Relaxed structures from a DFT study of the reaction SiHCl3* → SiCl3* + H* on Si-terminated tetragonal WSi2(112) precovered with 4.0 N(CH3)2 per nm²

They can include metastable forms and reference structures, such as a clean host or a free molecule. Learned potentials proposed many of the starting structures, and made any amorphous part.

A slab (C10H30N5Si60W24), relaxed in rev-vdW-DF2 with the first 48 atoms held:
129
Lattice="12.8777 0 0 -3.2607 9.6582 0 0 0 27.5" pbc="T T F"
Si 3.079 3.092 6
Si 9.518 3.092 6
Si -0.154 6.311 6
Si 6.285 6.311 6
Si 3.051 9.531 6
Si 9.49 9.531 6
Si 5.51 2.3 6.67
Si 11.949 2.3 6.67
Si 2.276 5.519 6.67
Si 8.715 5.519 6.67
Si -0.957 8.739 6.67
Si 5.482 8.739 6.67
W 1.479 1.485 7.322
W 7.918 1.485 7.322
W 4.685 4.705 7.322
W 11.124 4.705 7.322
W 1.451 7.924 7.322
W 7.89 7.924 7.322
Si 3.887 0.671 7.973
Si 10.326 0.671 7.973
Si 0.654 3.89 7.973
Si 7.093 3.89 7.973
Si 3.86 7.109 7.973
Si 10.299 7.109 7.973
Si 3.085 3.098 8.643
Si 9.524 3.098 8.643
Si -0.148 6.317 8.643
Si 6.29 6.317 8.643
Si 3.057 9.537 8.643
Si 9.496 9.537 8.643
W 5.493 2.283 9.294
W 11.932 2.283 9.294
W 2.26 5.503 9.294
W 8.699 5.503 9.294
W -0.973 8.722 9.294
W 5.465 8.722 9.294
Si 1.462 1.468 9.946
Si 7.901 1.468 9.946
Si 4.668 4.688 9.946
Si 11.107 4.688 9.946
Si 1.435 7.907 9.946
Si 7.874 7.907 9.946
Si 3.893 0.676 10.616
Si 10.332 0.676 10.616
Si 0.66 3.896 10.616
Si 7.099 3.896 10.616
Si 3.866 7.115 10.616
Si 10.304 7.115 10.616
W 9.489 9.536 11.246
W 3.078 3.1 11.272
W 9.524 3.095 11.254
W -0.15 6.31 11.255
W 6.289 6.316 11.262
W 3.057 9.536 11.266
Si 5.504 2.304 11.891
Si 11.953 2.302 11.868
Si 2.269 5.529 11.887
Si 8.722 5.512 11.88
Si -0.946 8.741 11.877
Si 5.473 8.739 11.88
Si 1.456 1.463 12.78
Si 7.9 1.459 12.769
Si 4.672 4.68 12.788
Si 11.085 4.688 12.78
Si 1.419 7.889 12.827
Si 7.866 7.899 12.76
W 3.897 0.683 13.149
W 7.119 3.909 13.146
W 10.321 7.144 13.137
W 10.347 0.689 13.161
W 0.674 3.918 13.168
W 3.891 7.133 13.168
Si 9.448 9.5 13.832
Si 3.085 3.05 13.877
Si 9.455 3.065 13.872
Si -0.203 6.283 13.865
Si 6.272 6.256 13.865
Si 3.018 9.485 13.865
Si 11.947 2.371 14.332
Si 5.716 2.212 14.53
Si 2.423 5.5 14.518
Si 8.745 5.665 14.493
Si 5.638 8.7 14.513
Si -1.002 8.884 14.512
N 8.889 5.47 16.227
H -1.908 5.831 16.217
N 5.74 8.644 16.249
N -1.185 9.017 16.237
N 5.676 2.217 16.282
N 2.179 5.539 16.256
H 2.355 7.644 16.299
H 3.808 0.538 16.39
H 10.177 0.728 16.365
H 4.589 4.029 16.377
H 9.846 7.997 16.38
H 6.89 0.505 16.511
H 1.764 3.483 16.499
H 6.888 4.913 16.528
H 4.649 6.849 16.454
H 10.503 4.201 16.783
C 10.216 5.275 16.793
C 1.875 6.83 16.863
H 0.78 7.023 16.867
C 2.979 0.181 17.018
C 4.927 3.209 17.03
H 8.07 3.657 16.981
C 1.525 4.45 16.963
H 0.42 4.559 16.96
C 7.876 4.751 16.975
C -2.362 8.62 16.988
C 6.546 9.58 17.014
C 6.351 1.247 17.121
C 5.212 7.567 17.068
H -2.926 9.514 17.326
H 2.45 1.064 17.43
H 4.03 2.766 17.505
H 7.418 9.07 17.47
H 6.034 7.027 17.576
H 9.214 0.372 17.832
H 5.641 0.707 17.779
H 7.095 1.742 17.778
H 5.543 3.647 17.838
H 10.243 5.624 17.841
H 2.234 6.862 17.908
H -2.076 8.046 17.89
H 4.536 7.962 17.851
H 0.133 9.272 17.875
H 1.864 4.428 18.016
H 7.854 5.103 18.023
